Calculated properties

1. fluoranil (C6O2F4) in P2_1/c, (110) slab: r2SCAN+rVV10 E_surf 0.19 J/m^2
2. LiYAsH (001) in P4/nmm, another cut of the same face: r2SCAN+rVV10 E_surf 0.59 J/m^2
3. C4S2F12 (11-1) in P2_1/c: r2SCAN+D4 E_surf 0.09 J/m^2
4. tau7-Fe2Al3Si3 (100), spin polarisation off: r2SCAN meta-GGA E_surf 1.61 J/m^2
5. CdAl4Sb4S (312) in I-4: r2SCAN+rVV10 (remark: may be polar) E_surf 0.74 J/m^2
6. vanadium nitride (V3N2) in R-3c, (10-14) slab: r2SCAN meta-GGA E_surf 2.53 J/m^2
7. CuAl2-type Ta2Ni (112), spin polarisation off: r2SCAN meta-GGA E_surf 2.91 J/m^2
8. intermetallic MnCo2Al4 (01-15) in R-3m: r2SCAN meta-GGA E_surf 2.00 J/m^2
9. CdCl2 in R-3m, (0001) surface: r2SCAN+rVV10 E_surf 0.11 J/m^2
10. C2Te2F6 in P21/c, (021) surface: r2SCAN+D4 E_surf 0.09 J/m^2
11. cobalt copper germanide (Co2CuGe2) in P3m1, (02-21) slab: r2SCAN meta-GGA E_surf 1.40 J/m^2
12. copper mercury telluride (CuHgTe2) in I-42d, (114) slab: r2SCAN meta-GGA E_surf 0.29 J/m^2